{"formula": "Al₃Zr₃C₅", "sg": "R3m", "xc": "DFT-r2SCAN", "net moment [μB per atom]": 0.00}